{"formula": "monoclinic ZrO2", "sg": "P21/c", "case": "Ga on Zr's site next to Hf on Zr's site, charge 0, spin 1/2, about C1 symmetry, nucleus: Zr with 7 O at 2.05 to 2.29 Å, 2.29 Å from the atom with the most spin", "xc": "HSE06", "remark": "a lower, rearranged state exists; the isotropic part is numerically unsure by about 3 MHz; the isotropic part lacks core polarization", "a_iso(⁹¹Zr) [MHz]": 9.00}